Within MACE-MPA-0+D3(BJ) (machine-learned potential), a neutral Zr self-interstitial in S₃Se₅Sn₃Zr [Pm] (relative to the pure elements, supercell of 24 atoms) is found to have a ΔE_f of -2.8 eV.